Simulation summary

ordered Rb₀.₅Li₀.₅HgF₄ (space group P-1) | r²SCAN | mean net atomic charge of Rb from Bader analysis 0.93 e | mean net atomic charge of Li from Bader analysis 0.93 e | mean net atomic charge of Hg from Bader analysis 1.61 e | mean net atomic charge of F from Bader analysis -0.64 e
C₄H₁₄Br₄N₂Pd (space group P2₁/c) | r²SCAN+rVV10 | mean net atomic charge of N from Bader analysis -1.12 e | mean net atomic charge of H from Bader analysis 0.23 e | mean net atomic charge of Pd from Bader analysis 0.48 e | mean net atomic charge of C from Bader analysis 0.15 e | mean net atomic charge of Br from Bader analysis -0.50 e
RbSr₄(BO₃)₃ (space group Ama2) | r²SCAN | mean net atomic charge of Rb from Bader analysis 0.84 e | mean net atomic charge of Sr from Bader analysis 1.63 e | mean net atomic charge of B from Bader analysis 2.38 e | mean net atomic charge of O from Bader analysis -1.61 e
SrRu2C2 (space group Fddd) | r²SCAN | mean net atomic charge of Sr from Bader analysis 1.37 e | mean net atomic charge of Ru from Bader analysis 0.31 e | mean net atomic charge of C from Bader analysis -0.99 e